DFT results

MoB3 (R-3m), +1.6% biaxial strain in the (0001) plane by r2SCAN (remark: without LO-TO splitting) → maximum zone-center phonon frequency (no LO-TO splitting) 898 cm-1